Computed values

Tl₂IBr [P4/mmm, #123] | HSE06 | calculated band gap 2.31 eV
ScPdP [P21/m] | r²SCAN | volume 15.8 Å³/atom
AgGeTaO₅ [C2/c, #15] | r²SCAN shifted to the HSE06 gap | refractive index at 589 nm (perpendicular to the bc plane) 1.99 | refractive index at 589 nm (along b) 2.01 | refractive index at 589 nm (along c) 2.07
CH3NH3SnCl3 [Pm] | r²SCAN+rVV10 | energy of formation -0.67 eV/atom
Ti₂TaAl [P4/mmm, #123] | r²SCAN | log moment slope with log volume 7.24 | hydrostatic bulk modulus 122 GPa
ScInGa₂ [P4/mmm, #123] | r²SCAN | electrons per atom (filled shells, Ga 4s) 1.2 | band centre from the Fermi level (filled shells, Ga 4s) -6.21 eV | electrons per atom (filled shells, Ga 4p) 2.1 | band centre from the Fermi level (filled shells, Ga 4p) -3.54 eV
NdPt₂B [P6₂22, #180] | r²SCAN | absorption of a small sphere in water (400 to 700 nm) 15 μm²/μm³ | absorption of a small sphere in water (700 to 1350 nm) 4.6 μm²/μm³
Hf₅MoIn₂ [I4/mmm, #139] | r²SCAN | net moment 0.00 μB/atom